Crystal & Case & Functional & Remark & Activation energy for permeation, from the gas phase to the top of the easiest path through the glass [eV] & Diffusion barrier (highest point on the lowest-barrier path through the glass, relative to the lowest-energy site) [eV] & ZPE correction to the permeation barrier [eV] \\
\hline
low-density amorphous SiO$_2$ & one NH3 molecule, at the migration bottleneck of one glass model, centred 2.79 Å from the nearest atom before gas insertion, tightest contact 2.28 Å from guest H to host O & r2SCAN+rVV10 & not checked against measurements; the glass is a bond-switching model; what the saddle joins is unconfirmed; the top is approximate, as no saddle converged & -0.22 & 0.78 & 0.06 \\